At the r2SCAN+U, at the ground state's structure level, Sr3(BO3)As (space group P63/mmc) shows an estimated depth of Eu²⁺'s 5d level below the conduction band of 0.23 eV.